In_3 adsorbed on pristine CoSi2(111) with an outermost Si-Co-Si trilayer (lowest-energy flat-lying configuration) was studied in r2SCAN+rVV10, where its shortest In-In distance within the cluster equals 3.76 Å, its shortest distance to a surface Si atom equals 2.89 Å, its net Bader charge on the cluster equals 1.17 e, its net Hirshfeld spin moment on the cluster equals 0.0 μB and its adhesion energy against the free cluster frozen in this shape (positive if bound) equals 8.21 eV.